Simulation summary

1. Pb₈S₄SeTe₃ (P1̄, No. 2), V_Pb× defect (site 3 of 4), 32-atom cell, from the pure elements: vdW-DF3-opt2 (remark: doubtful: it includes the strain energy of another functional's geometry) E_form 2.41 eV
2. BaPd₂PAs (I4/mmm, No. 139), V_P× defect, 30-atom cell: DFT-r2SCAN average outward displacement of the defect's nearest neighbors 0.082 angstrom, maximum change in position of a host atom 0.098 angstrom